DFT results

With HISS, we obtain for Pt on Si's site with added H near the interface of HfO2/SiO2 on Si0.75Ge0.25(001) strained to Si (3.1 Å into the Si0.75Ge0.25 from interface 1, the upper (001) face of Si0.75Ge0.25 against SiO2) (remark: one site in one model; one charge is only metastable; not checked against measurements) a -1/-2 trap level above the Si0.75Ge0.25 valence band edge of 1.39 eV. With DFT-HSE06, we obtain for V_O+H near the SiO2/Si0.75Ge0.25(001) interface, with the Si0.75Ge0.25 strained to Si (in the amorphous SiO2, 5.6 Å away from interface 1) (remark: one site in one model; one charge is only metastable; this method missed its lab check) a 0/-1 trap level above the Si0.75Ge0.25 valence band edge of 1.53 eV.